First-principles data

Calculations on a NiFe3(103) slab [#123] with r²SCAN yield a work function of 4.42 eV. Calculations on CaLu2O4 [Fd-3m] with r²SCAN yield a shear modulus of 52 GPa and a Young's modulus of 137 GPa. Calculations on BeIr2Ru2Si2 [#62] with r²SCAN yield a highest zone-centre line's slope with pressure of 3.17 cm⁻¹ per GPa, a highest zone-centre line's Grüneisen parameter of 1.90, a highest Raman-active line's slope with pressure of 3.07 cm⁻¹ per GPa, a least Grüneisen parameter of a zone-centre line above 50 cm⁻¹ of 1.12, a bulk modulus under hydrostatic pressure of 266 GPa and a highest vibration at Γ, without the longitudinal shift of 444 cm⁻¹. Calculations on CuGaGeSiAs2P2 [P1] with MPB, on r2SCAN with the gap of HSE06 yield a least pitch of two waveguides at 1550 nm of 958 nm. Calculations on PbP2S6 [Fdd2] with r2SCAN+rVV10 yield a net moment of 0.00 μB per atom. With r²SCAN, we obtain for GeOS [I212121] a density of 3.31 g/cm³ and an energy above competing phases of 92 meV/atom. With r2SCAN+rVV10, we obtain for ZnYCsS3 [#63] a computed band gap of 3.03 eV. With HSE, we obtain for Cu2ZnSnS4 [Pmn21] a computed least direct gap of 1.34 eV, a density of 4.51 g/cm³ and an energy above competing phases of 7 meV/atom. In the lab, Cu2ZnSnS4 (kesterite, I-4) shows a density of 4.6 g/cm³ (X-ray density from cell and atomic weights, approximate). With GGA-PBEsol, we obtain for KTlSc4Te8 [C2/m] a shear modulus of 13 GPa and a Young's modulus of 32 GPa. Calculations on PdP2 [#205] (temperature: 600, bands: hse06, doping: 21) with Boltzmann transport at a constant relaxation time (r2SCAN's bands fitted to HSE06's, with spin-orbit coupling) yield a Seebeck coefficient with 10²¹ holes per cm³ at 600 K from the bands alone of 70 μV/K, a conductivity mass with 10²¹ holes per cm³ at 600 K of 0.25 mₑ, a complexity factor with 10²¹ holes per cm³ at 600 K of 10.6, a peak power factor with holes at 600 K for 10 fs of 69.9 μW/(cm K²), a peak power factor with holes at 600 K for 10 fs along the best axis of 69.9 μW/(cm K²) and a ratio of the best axis's peak power factor with holes at 600 K to the worst axis's at that doping of 1.0. Calculations on Rh2ZnSe4 [#227] (temperature: 300) with r2SCAN+rVV10 yield a lattice thermal conductivity in its best direction at 300 K by the Boltzmann equation in r2SCAN of 14.87 W/(m K), a mean lattice thermal conductivity with one isotope of each element at 300 K by the Boltzmann equation in r2SCAN of 15.21 W/(m K), a share of the heat-carrying phonons' scattering that is by four-phonon collisions at 300 K by the Boltzmann equation in r2SCAN of 4.0 %, a free path beyond which half of the heat is carried at 300 K by the Boltzmann equation in r2SCAN of 139.9 nm, a lattice thermal conductivity along a at 300 K by the Boltzmann equation in r2SCAN of 14.87 W/(m K) and a lattice thermal conductivity along b at 300 K by the Boltzmann equation in r2SCAN of 14.87 W/(m K). Calculations on DyCsSb2Se5 [#62] with r2SCAN+rVV10 yield a bulk modulus of 33 GPa. Calculations on Nb3C2Se [P63/mmc] with GGA-PBEsol yield a bulk modulus of 242 GPa. With r²SCAN, we obtain for Be15Pd2Co [#156] a shear modulus of 144 GPa and a Young's modulus of 330 GPa. Calculations on MoMg2B6 [#191] with r²SCAN yield a largest atomic moment of 0.47 μB, a magnetisation of 0.00 T, a size of the spin polarisation at Fermi level of 0.00 % and a lead of parallel spins over the best other order of -31.4 meV per magnetic atom. With Ziman's formula (on r2SCAN's electron-phonon coupling, with PBEsol's spin-orbit correction), we obtain for CdHf2N [#194] (spin-orbit: if heavy) a rise of the phonon-limited resistivity with temperature at 300 K in r2SCAN, with any correction for spin-orbit coupling of 0.379 % per K.